Computed values

Ni(111) on top of ε-TaN-structured TaN(10$\bar{1}$1); r2SCAN+rVV10; work of separation 3.62 J m⁻²; metal–substrate work of adhesion W$_a$ (not exceeding 2σ_metal) 3.62 J m⁻²; contact angle θ 62.4 °; equilibrium interface separation d$_{eq}$ 1.49 Å
SiO$_2$(101) [P4$_1$2$_1$2] on a GaS(0001) substrate; r2SCAN+rVV10; work of separation 0.502 J m⁻²; shortest interfacial contact distance 1.90 Å; interfacial dipole 1.37 eV
KCl(100) on a SnTe(100) substrate, lattice match 2; r2SCAN+rVV10; work of separation 0.236 J m⁻²; shortest interfacial contact distance 3.18 Å; interfacial dipole -0.531 eV
Pmmn Cu3Sn(100) on F-43m ZnS(110); r2SCAN+rVV10 (remark: this method failed a lab check: work of separation); work of separation 0.785 J m⁻²
AlGaN$_2$(100) [wurtzite (11-20)] on a BiOF(001) substrate; r2SCAN+rVV10; work of separation 2.12 J m⁻²; shortest interfacial contact distance 1.81 Å; interfacial dipole 0.963 eV
ZnTe(110) on a MgO(100) substrate; r2SCAN+rVV10; work of separation 0.249 J m⁻²; shortest interfacial contact distance 3.27 Å; interfacial dipole 0.234 eV
Pnma YF3(101) on R-3m CdCl2(0001); r2SCAN+rVV10; work of separation 0.249 J m⁻²; shortest interfacial contact distance 2.89 Å; interfacial dipole 0.297 eV
P-3m1 CaCd2P2(10-11) on P213 ZrOS(100); r2SCAN+rVV10; work of separation 1.27 J m⁻²; shortest interfacial contact distance 2.30 Å; interfacial dipole 0.385 eV
F-43m ZnS(110) on Immm CsS(101), fit 3; r2SCAN+rVV10; work of separation 0.163 J m⁻²; shortest interfacial contact distance 3.57 Å; interfacial dipole 0.723 eV
Zr(10$\bar{1}$0) on a ZrTe$_2$(0001) substrate, lattice match 2; r2SCAN+rVV10; work of separation 1.90 J m⁻²; shortest interfacial contact distance 2.80 Å; contact potential difference Φ(Zr) − Φ(ZrTe$_2$) -1.33 eV
CaSO$_4$(100) on an InSe(0001) [P6$_3$/mmc] substrate; r2SCAN+rVV10; work of separation 0.227 J m⁻²; shortest interfacial contact distance 3.14 Å; interfacial dipole 0.0396 eV
Cr(110) on top of tungsten carbide-structured TaN(10$\bar{1}$0); r2SCAN+rVV10; work of separation 3.38 J m⁻²; metal–substrate work of adhesion W$_a$ (not exceeding 2σ_metal) 3.38 J m⁻²; contact angle θ 85.5 °; equilibrium interface separation d$_{eq}$ 1.78 Å
I41/amd CaCrO4(100) on P-3m1 Pd3P2S8(0001); r2SCAN+rVV10; work of separation 0.141 J m⁻²; shortest interfacial contact distance 2.94 Å; interfacial dipole 0.573 eV
KMgF$_3$(100) on a SrSnO$_3$(010) substrate; r2SCAN+rVV10; work of separation 2.05 J m⁻²; shortest interfacial contact distance 1.95 Å; interfacial dipole 0.508 eV
Fm-3m MgO(100) on I4/mcm KN3(001); r2SCAN+rVV10; work of separation 0.297 J m⁻²; shortest interfacial contact distance 2.66 Å; interfacial dipole 0.250 eV
LiF(100) on an AgCuS(110) substrate, lattice match 2; r2SCAN+rVV10; work of separation 0.375 J m⁻²; shortest interfacial contact distance 2.17 Å; interfacial dipole -0.895 eV
F-43m CdSe(111)A on R-3m RbHoSe2(0001), fit 2; r2SCAN+rVV10; work of separation 0.445 J m⁻²; shortest interfacial contact distance 2.74 Å; interfacial dipole 3.01 eV
RuO$_2$(110) on a Zn(0001) substrate, lattice match 2; r2SCAN+rVV10; work of separation 1.52 J m⁻²; shortest interfacial contact distance 1.97 Å; contact potential difference Φ(RuO$_2$) − Φ(Zn) 1.23 eV
R-3c Ga2O3(0001) on F-43m InP(111)A, fit 2; r2SCAN+rVV10; work of separation 1.62 J m⁻²; shortest interfacial contact distance 1.55 Å; interfacial dipole -2.40 eV
BaO(100) on a KHoS$_2$(10$\bar{1}$4) substrate, lattice match 2; r2SCAN+rVV10; work of separation 0.568 J m⁻²; shortest interfacial contact distance 2.11 Å; interfacial dipole -1.44 eV
Fm-3m Th(100) on Pnma TiSi(210); r2SCAN+rVV10; work of separation 2.45 J m⁻²; shortest interfacial contact distance 2.84 Å; contact potential difference Φ(Th) − Φ(TiSi) -0.796 eV
Yb(100) on a CaS(100) substrate; r2SCAN+rVV10 (remark: this method failed a lab check: work of separation); work of separation 0.678 J m⁻²
Zn(0001) on top of rutile-structured TiO$_2$(101); r2SCAN+rVV10 (remark: this method failed a lab check: a work of adhesion's change between two substrates); work of separation 0.670 J m⁻²; metal–substrate work of adhesion W$_a$ (not exceeding 2σ_metal) 0.669 J m⁻²; contact angle θ 80.8 °
TiS$_3$(001) on an InTaO$_4$(010) substrate; r2SCAN+rVV10; work of separation 0.383 J m⁻²; shortest interfacial contact distance 2.99 Å; interfacial dipole -0.569 eV